Calculated properties

At the r2SCAN + spin-orbit coupling level, Rb2KCrH6 (Fm-3m) shows an orbital moment μL of Cr with magnetisation parallel to [1 1 −1] of -0.016 μ_B and an orbital moment μL of Cr with magnetisation parallel to [1 −1 0] of -0.016 μ_B.
According to r2SCAN + spin-orbit coupling, orthorhombic TaGdO4 (#36) has an orbital contribution to the Gd magnetic moment with spins oriented along the a axis of 0.016 μ_B and a Gd orbital moment for magnetization along the c axis of 0.016 μ_B.
According to r2SCAN + spin-orbit coupling, monoclinic VNbO4 (#14) has a vanadium orbital moment m_orb for the [0.49 0 1] spin direction of -0.032 μ_B.
According to r2SCAN + spin-orbit coupling, triclinic CrInF3 (#2) has a chromium orbital moment m_orb for the [1 0.29 −0.33] spin direction of -0.030 μ_B and a chromium orbital moment m_orb for the [0.46 −0.31 1] spin direction of -0.019 μ_B.
At the r2SCAN + spin-orbit coupling level, monoclinic PdFeAs (#11) shows an iron orbital moment m_orb for the [1 0 0.98] spin direction of 0.048 μ_B, a palladium orbital moment m_orb for the [1 0 0.98] spin direction of 0.013 μ_B and an orbital moment μL of Fe for b-axis magnetisation of 0.043 μ_B.
According to r2SCAN + spin-orbit coupling, monoclinic CrOSe (#12) has a chromium orbital moment m_orb for the [−0.18 0 1] spin direction of -0.022 μ_B and a selenium orbital moment m_orb for the [−0.18 0 1] spin direction of 0.003 μ_B.
At the r2SCAN + spin-orbit coupling level, tetragonal RhCoY2B2N2 (#115) shows a Co orbital moment for magnetization along the c axis of 0.010 μ_B.
According to r2SCAN + spin-orbit coupling, trigonal MnHf2 (#164) has a Hf orbital moment for magnetization along the c axis of -0.047 μ_B, a Mn orbital moment for magnetization along the c axis of -0.031 μ_B and an orbital contribution to the Hf magnetic moment with spins oriented along the a axis of -0.035 μ_B.